According to r²SCAN, V3Sn in Pm-3n has a B$_0$ of 117 GPa.

According to r²SCAN, monoclinic Pd$_5$Si$_2$ in C2/c has a B$_0$ of 166 GPa.

According to r²SCAN, rhombohedral NbAl$_2$LiO$_6$ in R3 has a B$_0$ of 183 GPa.

According to r²SCAN, Ho3InN in Pm-3m has a B$_0$ of 98 GPa.

At the r²SCAN+rVV10 level, rhombohedral AlSbO$_3$ in R$\bar{3}$ shows a B$_0$ of 49 GPa.

At the r²SCAN level, BiAl(BO3)2 in C2 shows a B$_0$ of 29 GPa.

At the r²SCAN level, tetragonal HgMgSi$_2$As$_4$ in I$\bar{4}$ shows a B$_0$ of 67 GPa.

According to r²SCAN+U, orthorhombic MnNaK$_2$O$_4$ in Fddd has a B$_0$ of 44 GPa.

At the r²SCAN+rVV10 level, trigonal SnTe$_2$ in P$\bar{3}$m1 shows a B$_0$ of 22 GPa.

According to r²SCAN+D4, AuSbS in Pca21 has a B$_0$ of 35 GPa.

At the r²SCAN+U level, NaV2O4 in C2/c shows a B$_0$ of 83 GPa.

According to r²SCAN+rVV10, cubic GaIn$_3$Sb$_4$ in P$\bar{4}$3m has a B$_0$ of 48 GPa.

According to r²SCAN, Mg5CdS6 in C2/m has a B$_0$ of 80 GPa.

In experiments on KBr (Fm-3m), the bulk modulus is 15 GPa (adiabatic). At the r²SCAN+rVV10 level, rock-salt KBr shows a B$_0$ of 18 GPa.

At the r²SCAN level, orthorhombic In$_4$IrCa in Pmma shows a B$_0$ of 73 GPa.

At the r²SCAN level, tetragonal Rh$_2$NiErB in P4/mmm shows a B$_0$ of 192 GPa.

According to r²SCAN+rVV10, monoclinic SrKN$_4$ in C2/m has a B$_0$ of 44 GPa.

According to r²SCAN+rVV10, La4Pt2Bi in I-42d has a B$_0$ of 39 GPa.

At the r²SCAN+rVV10 level, orthorhombic CdGeN$_2$ in Pna2$_1$ shows a B$_0$ of 167 GPa.

At the r²SCAN+rVV10 level, orthorhombic AlSr$_3$Li in Cmcm shows a B$_0$ of 19 GPa.

According to r²SCAN, Ag2InAlO4 in P-3m1 has a B$_0$ of 145 GPa.

At the r²SCAN level, CuIn3Sb2Te2 in P-4m2 shows a B$_0$ of 46 GPa.

At the r²SCAN level, orthorhombic AlZnHf in Imma shows a B$_0$ of 126 GPa.

At the r²SCAN level, monoclinic GaNiLa$_3$ in C2/m shows a B$_0$ of 45 GPa.